Computed values

According to SOGGA, orthorhombic Pd$_{2}$InBi$_{3}$ (Amm2, No. 38) (remark: doubtful: it includes the strain energy of another functional's geometry) has an E$_{f}$ of -0.2 eV per atom.
At the r²SCAN level, tetragonal Ca$_{2}$IrNi$_{3}$P$_{4}$ (P$\bar{4}$m2, No. 115) (16 GPa) shows a lattice constant a of 3.824 Å, a cell parameter along the c axis of 9.145 Å, a ρ$_{calc}$ of 7.106 g cm⁻³, a ⟨d$_{NN}$⟩ of 2.353 Å, a shortest P–neighbor distance in the first coordination shell of 2.169 Å and a longest P–X distance (X = first-shell neighbor) of 2.320 Å.